Calculated properties

monoclinic In2Ge2O7 (space group C2/m), temperature: 300 / PET-OMat, anharmonic (SCPH), on a structure that the potential relaxed and DFT didn't / anharmonicity σ, without zero-point motion, at 300 K by SCPH in a learned potential 0.25